Within DFT (PBEsol), monoclinic lanthanum gadolinium tantalum oxide (LaGdTa2O8) in P2, no. 3 (1/1 superlattice) is found to have a mean interatomic distance between gadolinium and its 8 nearest neighbouring atoms of 2.414 Å and a mean interatomic distance between lanthanum and its 8 nearest neighbouring atoms of 2.467 Å.